Simulation summary

compound, space group, case, method, result
ordered In0.2Al0.2Ga0.6Sb, Cm, -, GW (G0W0@r²SCAN), optical transition energy (median) 3.970 eV
Au2Bi3, P63/mmc, -, r²SCAN+SOC, density of states within about 0.4 eV of the Fermi energy 0.414 states/eV per atom
MgGeO3, P21/m, "two-dimensional crystal, 1-layer", HSE06+D3, ionisation energy 9.2 eV
Sr4PdZn3, Pmm2, "neutral V_Sr (next to 2 Pd and 4 Zn), 32-atom simulation cell", PBEsol, density of states within about 0.4 eV of the Fermi energy 0.657 states/eV per atom